Calculations on TiTaWAg [P4mm] with optB88-vdW yield an energy of formation of 0.06 eV/atom.

Calculations on Ba2BiSbO6 [R-3] with SevenNet-l3i5+D3(BJ) (machine-learned potential) yield an energy of formation of -2.15 eV/atom.

Calculations on RbSnH [P2₁/m, no. 11] with PBEsol yield an energy of formation of -0.22 eV/atom.

With LDA, we obtain for V₂RhC [R3m, no. 160] an energy of formation of -0.52 eV/atom.

Calculations on MgPtCuGa [F-43m, no. 216] with optPBE-vdW yield an energy of formation of -0.48 eV/atom.

Calculations on SrMgAuAg [R3m, no. 160] with MS-PBEl yield an energy of formation of -0.50 eV/atom.

Calculations on Ba₂Zn₂BiSbF₂ [P4mm, no. 99] with PBEsol yield an energy of formation of -1.76 eV/atom.

With PBEsol, we obtain for Mg₂RuAl [P6₃/mmc, no. 194] an energy of formation of -0.17 eV/atom.

With PET-MAD-S 1.6 (machine-learned potential), we obtain for BaPtZn [P-6m2, no. 187] an energy of formation of -0.76 eV/atom.

With PET-OMAD-S (machine-learned potential), we obtain for CaSnC₄N₄S₄ [C2, no. 5] an energy of formation of -0.14 eV/atom.

Calculations on FeGeN₂ [P6₃/mmc, no. 194] with r2SCAN yield an energy of formation of 0.30 eV/atom.

With optB88-vdW, we obtain for Pb₄Se₂STe [Cmmm, no. 65] (remark: doubtful: it includes the strain energy of another functional's geometry) an energy of formation of -0.57 eV/atom.

Calculations on La₂Co₄Ge₃As [Amm2, no. 38] with HSE06 (remark: doubtful) yield an energy of formation of -0.71 eV/atom.

With r2SCAN, we obtain for ordered In₀.₇₅Ga₀.₂₅As [P-4m2, no. 115] an energy of formation of -0.39 eV/atom.

With SevenNet-l3i5 (machine-learned potential), we obtain for ScNbSe₄ [P2/c, no. 13] an energy of formation of -0.98 eV/atom.

With HSE06, we obtain for Mg₅CdIr₄Ag₂ [I4/mmm, no. 139] an energy of formation of -0.25 eV/atom.

Calculations on Zr₆MnFe₂Rh₃ [Cmmm, no. 65] with r2SCAN yield an energy of formation of -0.46 eV/atom.

With LDA, we obtain for Sc₆Cu₄AlIn [I4/mmm, no. 139] (remark: doubtful: it includes the strain energy of another functional's geometry) an energy of formation of -0.33 eV/atom.

With SCAN+rVV10, we obtain for LaPt₄Zn [Cmmm, no. 65] an energy of formation of -0.96 eV/atom.

With PBEsol, we obtain for Mg₃Pd₂Cu [P4/mmm, no. 123] an energy of formation of -0.48 eV/atom.

Calculations on InB2N2P [P3m1] with r²SCAN+D3(BJ)-ATM yield an energy of formation of 0.12 eV/atom.

With PET-OMAD-S (machine-learned potential), we obtain for Zr₄PN₃ [Pm-3m, no. 221] an energy of formation of -1.55 eV/atom.

With PET-OMat-S (machine-learned potential), we obtain for ZnMg₂ [I4/mcm, no. 140] an energy of formation of -0.08 eV/atom.

Calculations on ZnAl₂Te₄ (zinc aluminum telluride) [P-42m, no. 111] with PBEsol yield an energy of formation of -0.40 eV/atom.